DFT results

compound & symmetry & theory & volume [Å³/atom] \\
\hline
monoclinic SrH$_{2}$Se$_{2}$ & C2/m & DFT-LDA & 22 \\
SrZnSi & P63/mmc & HSE12s & 24 \\